Q: What does HSE03 give for TlAsTe2 (11-20) (space group R3m) (10.4 Å thick film)?
A: The theoretical bandgap is 1.21 eV.
Experimentally, bulk TlAsTe2 (amorphous) has an optical gap of 0.62 eV (300 K).

Q: What does r2SCAN+SOC give for the (100) surface of CaBi2F8 (space group I4/mmm) (8.4 Å film)?
A: The IP is 8.58 eV.

Q: What does r2SCAN give for Ge on the As site (GeAs) in CsKAs2P (space group Fmmm) (sublattice concentration 1/12)?
A: The unit-cell parameter a is 8.709 Å, the lattice constant b is 9.885 Å, the unit-cell edge length c is 16.39 Å, the ⟨d⟩ from the doped site to its 2 NNs is 2.343 Å and the change in average atomic volume is 0.651 %.

Task: estimate the r2SCAN result for tin lead cadmium sulfide (SnPb2CdS4) (space group P4/mmm).
Answer: ΔHf -0.57 eV per atom

Task: estimate the rev-vdW-DF2 result for the (0001) face of Mg3Zr4 intermetallic (space group P63/m) (9.9 Å thick film).
Answer: D(E) averaged from about 0.2 eV below to about 0.2 eV above EF 1.099 states/eV per atom

Task: estimate the PBEsol result for a neutral In-on-Ag antisite (InAg) (site 1 of 2) in Ag2In intermetallic (space group Pnma) (supercell of 24 atoms, under silver-rich conditions).
Answer: formation energy E_f 0.67 eV

Task: estimate the SevenNet-0 (machine-learned potential) result for MnPt4CoNi3 intermetallic (space group Imm2).
Answer: vt (polycrystal) 1.925 km s⁻¹ and Debye characteristic temperature from elastic data 272.9 K

Q: What does DD-RSH-CAM give for Cd8STe7 (space group Amm2)?
A: The theoretical largest Eg near the Fermi energy is 1.568 eV and the theoretical E_LUMO − E_HOMO is 1.568 eV.

Q: What does PBEsol give for As substituting for Si (next to 6 Pt and 3 Ti) in Ti3Pt4Si4 (space group C2/m) (1 in 12)?
A: The D(E) averaged from about 0.4 eV below to about 0.4 eV above EF is 0.572 states/eV per atom.

Q: What does r2SCAN+D3(BJ) give for a 2D form of thorium nitride iodide (ThNI) (space group P4/nmm) (2 ML)?
A: The cleavage energy is 0.29 J/m².

Q: What does PBEsol give for the (0 1 0) face of strontium platinum arsenide (SrPt2As2) (space group P21/c) (6.7 Å thick film)?
A: The D(E) averaged from about 0.4 eV below to about 0.4 eV above EF is 0.574 states/eV per atom.

Q: What does AM05 give for yttrium bismuth telluride (Y4BiTe3) (space group Cmmm)?
A: The D(E) averaged from about 0.4 eV below to about 0.4 eV above EF is 0.528 states/eV per atom.

Task: estimate the WC result for Cu on the Zn site (CuZn) in SrPt2ZnIn intermetallic (space group I-4m2) (sublattice concentration 1/5).
Answer: D(E) averaged from about 0.4 eV below to about 0.4 eV above EF 0.424 states/eV per atom

Q: What does PBEsol give for the (100) surface of CdSn4Se5 (space group I4/m) (9.3 Å film)?
A: The IP is 4.28 eV.

Q: What does SevenNet-l3i5 (machine-learned potential) give for rock-salt SnSe (space group Fm-3m)?
A: The max. Γ phonon freq. (computed cell) is 71.60 1/cm.

Q: What does PBEsol+DMFT give for a neutral Zr-on-Hf antisite (ZrHf) in hafnium zirconium nickel antimonide (Hf3Zr3NiSb2) (space group P31m) (27-atom host supercell)?
A: The largest long-lived d-shell local moment in the paramagnetic state is 0.053 μB and the largest instantaneous d-shell magnetic moment is 1.079 μB.

Q: What does r2SCAN give for the (1 0 0) face of yttrium scandium germanide (Y2ScGe2) (space group P4/mbm) (7.3 Å thick film)?
A: The surface energy γ is 1.58 J/m².

Task: estimate the r2SCAN result for Ta5Sn intermetallic (space group Cmmm).
Answer: unit-cell parameter a 4.614 Å, lattice constant b 13.73 Å, unit-cell edge length c 3.494 Å, D_calc 15.36 g/cm³, mean NN distance 2.847 Å and minimum atomic pair distance r_min 2.829 Å

Q: What does PET-OMAD-S+D3(BJ) (machine-learned potential) give for Hg3Te2S (space group C2)?
A: The shear modulus (VRH average) is 16.29 GPa, the aggregate Young's modulus Y (VRH) is 42.19 GPa, the max. Γ phonon freq. (computed cell) is 284.2 1/cm, the energy relative to the composition-weighted average of HgTe and HgS in their P3221 forms is 26.35 meV per atom, the Poisson's ratio (Hill) is 0.295 and the longitudinal wave velocity of the polycrystalline aggregate is 2.417 km s⁻¹.

Task: estimate the PET-OMAD-S (machine-learned potential) result for magnesium cadmium lanthanum germanide (Mg3Cd3La8Ge2) (space group I4/mmm).
Answer: shear modulus (VRH average) 12.47 GPa, aggregate Young's modulus Y (VRH) 34.18 GPa, max. Γ phonon freq. (computed cell) 189.1 1/cm, energy relative to the composition-weighted average of Mg3La4Ge and Cd3La4Ge in their P4/mmm forms -4.359 meV per atom, Poisson's ratio (Hill) 0.371 and longitudinal wave velocity of the polycrystalline aggregate 3.143 km s⁻¹

Task: estimate the PBEsol result for La4AsPSe2 (space group C2).
Answer: ΔHf -1.85 eV per atom

Task: estimate the PBEsol result for a neutral vacancy on the Sb sublattice (VSb) in B4PAsSb2 (space group I-42m) (relative to the pure elements, supercell of 32 atoms).
Answer: formation energy E_f 4.59 eV

Q: What does r2SCAN give for a neutral Si vacancy (site 5 of 6) in GeSi5 (space group C2) (48-atom cell)?
A: The average outward relaxation of the first-neighbor shell around the defect is -0.290 Å and the largest host-atom relaxation distance is 0.459 Å.

Task: estimate the r2SCAN result for a neutral vacancy on the N sublattice (VN) in calcium platinum nitride (CaPtN) (space group P42/mmc) (24-atom host supercell).
Answer: D(E) averaged from about 0.4 eV below to about 0.4 eV above EF 0.270 states/eV per atom